Calculated properties

harmonic transition-state theory on r2SCAN+rVV10//rev-vdW-DF2 gives the loss of one H atom from adsorbed CHCHO to the Rh(100) surface, leaving CHCO* and H* (remark: the same calculation in rev-vdW-DF2 missed its lab check on barriers) a log10 kf(200 °C) in s⁻¹ of 7.5, a log10 kf(300 °C) in s⁻¹ of 8.5, a log10 kf(400 °C) in s⁻¹ of 9.2 and a lg(k_rev/s⁻¹) at 300 °C, site-normalised, unit coverages of 5.2. harmonic transition-state theory on r2SCAN+rVV10//rev-vdW-DF2 predicts that the reaction HCOOH* → HCOO* + H* on Ir(111) precovered with 1.9 (Cp) per nm² (1.61 nm² cell) (remark: the same calculation in rev-vdW-DF2 missed its lab check on clean surfaces' barriers; the layer has a lower arrangement that the search missed) has a log10 kf(200 °C) in s⁻¹ of 12.1, a log10 kf(300 °C) in s⁻¹ of 12.2, a log10 kf(400 °C) in s⁻¹ of 12.3 and a lg(k_rev/s⁻¹) at 300 °C, site-normalised, unit coverages of 4.4. harmonic transition-state theory on rev-vdW-DF2 gives HCHO* → CH2* + O* on Mo(110) precovered with 4.5 N(CH3)2/nm² (lateral cell area: 1.12 nm²) (remark: this method missed its lab check on clean surfaces' barriers; the layer rearranges into a higher form than its reference, and a lower one may exist) a log10 kf(200 °C) in s⁻¹ of 6.2, a log10 kf(300 °C) in s⁻¹ of 7.4, a log10 kf(400 °C) in s⁻¹ of 8.3 and a lg(k_rev/s⁻¹) at 300 °C, site-normalised, unit coverages of -7.9. harmonic transition-state theory on RPBE//rev-vdW-DF2 predicts that Ru(CO)5* → Ru(CO)4* + CO* on Ru(0001) precovered with 10.1 O atoms/nm² (lateral cell area: 1.59 nm²) (remark: an adsorbed state may be short-lived; may be too fast, as any rise to the separated fragments isn't counted) has a log10 kf(200 °C) in s⁻¹ of 11.9, a log10 kf(300 °C) in s⁻¹ of 12.0 and a log10 kf(400 °C) in s⁻¹ of 12.1.